Simulation summary

Ca2 Cu1 In6 Sn2 (P4/mmm); r²SCAN; occupation n_3d per Cu atom: 9.7; normalized first moment of the occupied Cu 3d projected density of states about EF: -3.56 eV; occupation n_5s per In atom: 1.3; normalized first moment of the occupied In 5s projected density of states about EF: -5.24 eV; occupation n_5p per In atom: 2.1; normalized first moment of the occupied In 5p projected density of states about EF: -3.22 eV